NaAg3F4 (Pm-3m, cubic) | HSE06 | calculated VBM–CBM gap 1.81 eV
CaCdS2 (F-43m, cubic) | r²SCAN | volume 28.1 Å³/atom
InZrF5 (P4mm, tetragonal) | GGA-PBE | mass per unit volume 3.22 g/cm^3 | energy relative to competing phases -28 meV atom⁻¹ | E_coh per atom 5.19 eV per atom
Cs2KTlCl6 (Fm-3m, cubic) | HSEsol | formation enthalpy -1.64 eV per atom
Li3YScSi3 (P4/nmm, tetragonal) | GGA-PBE | mass per unit volume 2.78 g/cm^3 | energy relative to competing phases 55 meV atom⁻¹ | E_coh per atom 3.85 eV per atom | density of states at the Fermi level 0.30 per eV per atom
La6MgInC2 (P4/mmm) | r2SCAN+rVV10 | mass per unit volume 5.69 g/cm^3 | E_coh per atom 4.81 eV per atom | density of states at the Fermi level 0.94 per eV per atom
Bi2MgTe4 (R-3m, rhombohedral) | r2SCAN+rVV10 | bulk modulus K 32 GPa
Pb2HgCl6 (Pmc2_1, orthorhombic) | r2SCAN+rVV10 | mass per unit volume 6.37 g/cm^3 | energy relative to competing phases 69 meV atom⁻¹ | E_coh per atom 2.84 eV per atom
TlRa2PaO6 (R-3, rhombohedral) | r²SCAN | magnetization M 0.00 μ_B/atom
KLiB2O4 (Pmn2_1, orthorhombic) | HSE06 | formation enthalpy -2.38 eV per atom
ZrPd2Si2 (I4/mmm, tetragonal), (112) slab | r²SCAN | surface energy γ 1.58 J/m²
C16 Zr2Fe | r²SCAN | mass per unit volume 6.94 g/cm^3 | energy relative to competing phases 112 meV atom⁻¹ | E_coh per atom 5.34 eV per atom | density of states at the Fermi level 1.25 per eV per atom
titanium dichloride (TiCl2) (P-3m1, trigonal) | r2SCAN+U | volume 24.4 Å³/atom
CuCoO2(OH)2 (Pmc2_1, orthorhombic) | r2SCAN+rVV10 (remark: the magnetic order is undecided) | magnetization M 0.25 μ_B/atom
RbScO2 (P6_3/mmc, hexagonal) | r2SCAN+rVV10 | calculated minimum direct band gap 4.42 eV
Cs2AgPbF6 (Fm-3m, cubic) | r²SCAN | magnetization M 0.00 μ_B/atom
PdIn4Br4 (P-43m, cubic) | HSE06 | calculated minimum direct band gap 1.40 eV
K2TiAt2I4 (P4/mnc, tetragonal) | r2SCAN+rVV10 | formation enthalpy -1.14 eV per atom
Na2CrO4 (Fd-3m) | PBE+U | magnetization M 0.00 μ_B/atom
KAg2F7 (C2, monoclinic) | BEEF-vdW | formation enthalpy -1.53 eV per atom
TlBa2NbO6 (R-3, rhombohedral) | HSE06 | formation enthalpy -2.41 eV per atom
Li2CoCrO4 (R-3m, rhombohedral) | r2SCAN+U | largest site-resolved magnetic moment 2.39 Bohr magnetons | μ_0M_s 0.00 T | FM stabilisation energy against the most favourable competing order -75 meV per magnetic atom
BeCN2 (P-4m2, tetragonal) | r²SCAN | mass per unit volume 3.36 g/cm^3 | energy relative to competing phases 254 meV atom⁻¹ | E_coh per atom 5.59 eV per atom
TlPb2ScS4 (Cmmm, orthorhombic) | HSE06 | calculated minimum direct band gap 1.82 eV
Ba3CaBiI5 (Cmmm, orthorhombic) | vdW-DF-cx | calculated VBM–CBM gap 0.86 eV
Th2Co15Al2 (R-3m, rhombohedral) | r²SCAN | magnetization M 1.18 μ_B/atom
TbCoGa (Pnma), no spin | GGA-PBE | mass per unit volume 8.88 g/cm^3 | density of states at the Fermi level 0.66 per eV per atom
Ag2Th2O5 (C2/m, monoclinic) | HSE06 | calculated minimum direct band gap 3.76 eV
LuSF (R-3m, rhombohedral) | GGA-PBE | calculated VBM–CBM gap 2.39 eV
LiCu3Se3 (Pmmn, orthorhombic) | r2SCAN+rVV10 | mass per unit volume 5.39 g/cm^3 | E_coh per atom 3.56 eV per atom | density of states at the Fermi level 0.534 per eV per atom
Ta2V3Fe (P6_3/mmc, hexagonal) | r²SCAN | mass per unit volume 10.93 g/cm^3 | energy relative to competing phases -9 meV atom⁻¹ | E_coh per atom 5.91 eV per atom | density of states at the Fermi level 0.70 per eV per atom
KIn3S4 (I422, tetragonal) | HSE06 under pressure (with r2SCAN+rVV10's cells and pressures) | derivative of the HSE06 energy gap with respect to ln V 4.79 eV | dE_g/d ln V of the lowest direct gap (HSE06) 5.31 eV